Within harmonic transition-state theory on r2SCAN+rVV10//rev-vdW-DF2, the surface reaction CH2CC* + O* ⟶ CHCC* + OH* on the Ni(111) slab (remark: the same calculation in rev-vdW-DF2 missed its lab check on barriers) is found to have a base-10 logarithm of the per-site forward rate constant in s⁻¹ at 200 °C and unit coverages of 1.1, a base-10 logarithm of the per-site forward rate constant in s⁻¹ at 300 °C and unit coverages of 3.2, a base-10 logarithm of the per-site forward rate constant in s⁻¹ at 400 °C and unit coverages of 4.7 and a log10 of the reverse rate coefficient in s⁻¹ per surface site at 300 °C, for unit coverages of the reacting species of 5.3.
A complex of a H interstitial and Si-site B in α-quartz SiO2 in P3221 (charge -1, spin 1/2, about C1 symmetry, nucleus: O with 2 Si at 1.61 Å, 2.43 Å from the atom with the most spin) was studied in HSE06 hybrid DFT (remark: this charge is never the stable one), where its ¹⁷O A-tensor eigenvalue of smallest magnitude equals -9.06 MHz, its intermediate-magnitude principal value of the ¹⁷O hyperfine tensor equals -9.12 MHz, its oxygen-17 hyperfine interaction tensor eigenvalue farthest from zero equals -19.9 MHz and its A_iso^core(¹⁷O) equals 2.46 MHz.
one Ne atom on free-standing monolayer 1H-WS2 with two S vacancies, one in each face and as close as they can be (physisorbed configuration) was studied in r2SCAN+rVV10, where its calculated Γ–Γ electronic gap with 79 membrane atoms per supercell equals 1.37 eV.
Within r2SCAN+rVV10, the reaction H* + H* → H2(g) (recombinative desorption) at the two atoms of one dimer (Si-H and Si-H) on otherwise clean Si(001)-2×1 under +3.0% in-plane strain (2.51 nm² surface cell) (remark: this method missed its lab check on barriers) is found to have a ΔE‡ of 2.49 eV and a reverse reaction barrier relative to the adsorbed product state of 0.37 eV.
Within r2SCAN meta-GGA, interstitial F at the (110) twin boundary in NiSi with the MnP structure (most energetically favourable interstice, solute density of one atom per 0.68 nm²) (remark: not checked against measurements) is found to have a ΔE_seg (bulk interstitial reference in NiSi, negative = segregation favored) of -0.74 eV.
A surface O atom (bonded to 3 Mo, and to Ti of the adsorbate; 0.1 Å above the adsorbate-free surface's top heavy atom) beside reacted TiCl4 (split into Cl2Ti (on Mo and O) and 2 × Cl (on Mo)) on Mo(110), with half a layer of O in threefold hollows (2×1) (coverage 0.89 per nm²) was studied in PBEsol ΔSCF on r2SCAN+rVV10 geometries (remark: its lab check passed, but had no case like this; other products may be lower), where its E_B(O 1s) (E_F = 0, calibrated to one experimental line) equals 531.28 eV.
The reaction Zn* + Cl* + C2H6(g) → Zn(C2H5)* + HCl(g) at a top Zn atom (originally bonded to 4 Cl) on δ-ZnCl2(100) surface (1.82 nm² surface cell) was studied in RPBE//r2SCAN+rVV10 (remark: not checked against measurements), where its reaction energy for uptake of the ligand equals 2.27 eV.
Pd on Al's site in alpha-Al2O3 in R-3c (in its lowest form at each charge) was studied in HSE06 hybrid DFT (remark: not checked against measurements), where its relaxation volume in charge state 0 equals 7.3 Å^3.
A complex of a H interstitial and antisite C on the Si sublattice in 4H-SiC in P63mc (at the k site of Si, total magnetic moment 1 μ_B for q = 0 and 0 μ_B for q = -1) was studied in HSE06 hybrid DFT (remark: such energies were too low in their lab check), where its vertical PL energy, conduction band electron captured by the defect at q = 0 equals 0.09 eV, its vertical photoionization energy for electron emission from charge state -1 equals 1.36 eV, its vertical emission energy for radiative hole capture at charge state -1 equals 1.78 eV and its vertical photoionisation energy for hole release from charge state 0 equals 3.05 eV.
Within harmonic transition-state theory on r2SCAN+rVV10//rev-vdW-DF2, the elementary step cyclo-CH(SiI)CHCHCHCH* → (Cp)* + SiI* on the Si termination of IrSi(011) (cell axes b < a < c) (remark: the same calculation in rev-vdW-DF2 missed its lab check on barriers; an adsorbate has partly split; no saddle, as the path falls straight to the products; further bonds break past the saddle) is found to have a log10 of the reverse rate coefficient in s⁻¹ per surface site at 300 °C, for unit coverages of the reacting species of 13.1.
Y-site B in yttrium aluminum garnet (Y3Al5O12) was studied in HSE06 hybrid DFT (remark: a charge may not be stable), where its most positive thermodynamically stable charge state equals 3 e.
An N atom (in C5H16NSi2; bonded to H and 2 Si, and to Ru of the surface) of reacted SiMe3(NHSiMe3) (split into C5H16NSi2 (on Ru) and CH3 (on Ru)) on clean Ru(0001) (areal coverage of 0.99 per square nanometer) was studied in r2SCAN on r2SCAN+rVV10 geometries (remark: other products may be lower), where its Q_Bader of N (ground state) equals -1.84 e, its final-state partial charge on N from Bader analysis, including the charge of the core hole equals -1.57 e and its gain in QTAIM electron population of the adsorbate due to the core hole (exaggerates the charge transfer) equals 0.65.
The reaction MoCl5 → MoCl4* + Cl* at a full inhibitor layer of 1,3-diisopropylimidazol-2-ylidene (bound by IiPr → C9H15N2* + ½ H2; 1.3 per nm²) on clean W(110) (1.48 nm² supercell) was studied in rev-vdW-DF2//r2SCAN+rVV10 (remark: not checked against measurements; other bonds change too; the inhibitors move aside, over an unknown barrier), where its reaction energy from the separated reactants to the adsorbed products equals -6.15 eV.
Within r2SCAN meta-GGA, an O atom (neighbours Ga at 1.93 Å (which has 5 O), Zn at 1.97 Å (4 O), In at 2.18 Å (5 O), In at 2.34 Å (4 O); 4.65 Å from the defect) at an O vacancy holding one H (charge 0; as H on metal; the missing O was bonded to 1 In, 1 Ga and 1 Zn; nearest metals Ga at 1.7 Å, Zn at 1.9 Å, Zn at 2.9 Å, In at 3.1 Å and In at 3.6 Å) in low-density amorphous structure of InGaZnO4 at 5.24 grams per cubic centimetre (remark: a learned potential made the glass; it may ionize in a larger cell) is found to have a local s spin magnetization inside the PAW sphere of 0.006 electrons and an atomic p spin population (PAW sphere) of 0.034 electrons.
Gd-doped polar orthorhombic ZrO2 (Pca2₁) with Gd on 6.25% of cation sites and charge-compensating vacancies on 1.56% of O sites ((001) thin film under +2% epitaxial strain, equal biaxial, one Zr30Gd2O63 SQS supercell, single-domain, Cartesian 1 along the longest lattice vector of the polar cell, 3 along +P with fluorite as the zero of polarization) was studied in DFT-LDA (remark: not checked against measurements), where its effective d33 of a film clamped by its substrate, along the film normal equals -5.79 pm/V.
H2 on a hydroxylated hexagonal La2O3(0001) slab with 10.0 surface OH per nm² (adsorbed as the whole molecule, 0.83 per square nanometre) was studied in r2SCAN+rVV10 (remark: one of several forms of this termination; the surface is metastable, as it has a lower form), where its adsorption-induced deformation energy of the surface equals 0.00 eV, its E(adsorbate in adsorbed geometry) − E(relaxed free adsorbate) equals 0.00 eV, its interaction energy of adsorbate and substrate frozen in their adsorbed geometries equals -0.13 eV, its nonlocal correlation contribution to the adsorption energy (dispersion) equals -0.06 eV, its ΔZPE_ads equals 0.09 eV and its highest harmonic vibrational frequency of the adsorbate equals 4295 cm^-1.
one Cu atom on freestanding single-layer h-BN with an isolated B monovacancy was studied in r2SCAN+rVV10 (remark: this method missed its lab check), where its binding strength at the deepest site, measured from the isolated atom (positive if bound) equals 6.58 eV, its E_TS − E_free atom for penetration through the sheet equals -5.93 eV, its E_f at the lowest-energy site (μ_Cu = bulk Cu) equals -2.45 eV, its formation energy of the pass-through transition state, referenced to bulk Cu equals -1.79 eV, its most favourable site energy, adatom on the perfect sheet taken as zero equals -6.00 eV and its energy relative to an adatom on the pristine sheet at the transition state for passing through equals -5.35 eV.
Within scalar-relativistic r2SCAN, the C + Xe system (two neutral atoms in free space) (lowest of the calculated electronic states) is found to have an energy of the second-lowest electron configuration found relative to the lowest at r = 0.5 Å of 0.85 eV, an energy of the second-lowest electron configuration found relative to the lowest at r = 0.6 Å of 0.27 eV, an energy of the second-lowest electron configuration found relative to the lowest at r = 0.8 Å of 0.27 eV, an energy of the second-lowest electron configuration found relative to the lowest at r = 0.9 Å of 0.35 eV and an energy of the second-lowest electron configuration found relative to the lowest at r = 1 Å of 0.79 eV.
Within HSE06 hybrid DFT, Si-site Li in β-Si3N4 in P63/m (atoms exchanged with reservoirs of the pure elements) (remark: not checked against measurements) is found to have an E_f(q = -3, E_F = E_VBM) of 12.50 eV.
Within r2SCAN+rVV10, one Ar atom in hydrogenated amorphous carbon (a-C:H) with 36% H (modelled as C96H54) (at one cell's bottleneck, in a ring of 24 C atoms, centred 1.72 Å from the nearest atom of the undisturbed glass, closest contact Ar to H 2.09 Å) (remark: the glass is a bond-switching model) is found to have a length of the jump through the saddle point of 4.7 Å, a maximum net displacement of a glass atom in the jump over the barrier of 0.4 Å, an E_m of that single hop from its higher-energy site (coarser settings) of 1.22 eV and an E_m of that single hop from its lower-energy site (coarser settings) of 1.79 eV.
Within r2SCAN+rVV10, rutile TiO2 with 1 Ti replaced by Al and 1 by Ta in a supercell of 8 formula units (most stable structure found, monoclinic Cm, (110) film epitaxially constrained to RuO2, axes referred to ideal rutile with a ≤ b) (remark: not checked against measurements; for one orientation of the dopants; from finite fields, so perhaps 2-3% low) is found to have an ion-clamped dielectric constant in the a direction of 5.72, an ε_∞ (E ∥ b) of 5.72 and a clamped-ion dielectric constant in the c direction of 6.49.
Within transition-state theory on HSE06-D3(BJ)//r2SCAN+rVV10 (no better than guessing on published processes), the initial uptake of bis(ethylcyclopentadienyl)ruthenium after the inhibitor aniline (100 Pa; a full layer wherever it stays) on Cu with native oxide, represented by Cu2O(100) bearing 5.6 bridging OH/nm², compared to SiOCH-like methylated a-SiO2 bearing 2.8 Si-CH3/nm² and 1.4 OH/nm² (under 10 Pa of precursor) (remark: r2SCAN+rVV10 missed its lab check on sticking probabilities; first steps on ideal surfaces, not a film's selectivity; one patch of a glass that a learned potential made; the slab may have a lower form; this approach missed its lab check on selectivity; uptake on SiOCH is rough; uptake on oxidised Cu is rough) is found to have a log10(rate on oxidised Cu / rate on SiOCH) at 250 °C of -16.0 and a log10(rate on oxidised Cu / rate on SiOCH) at 350 °C of -14.1.
aqueous [IrCl4(H2O)2] (octahedral, doublet) was studied in B3LYP-D4/C-PCM with no outer waters, where its shortest Ir–Cl bond length equals 2.299 Å, its maximum bond length r_max(Ir–Cl) equals 2.321 Å and its iridium–water bond length equals 2.132 Å.
Within DFT (PBEsol), zinc blende AlN co-doped with 25% Ca and 12.5% V on the cation sites (0 GPa, Al30Ca12V6N48 quasirandom supercell, single configuration) (remark: not checked against measurements) is found to have an energy relative to the rock salt phase of -105.4 meV per formula unit.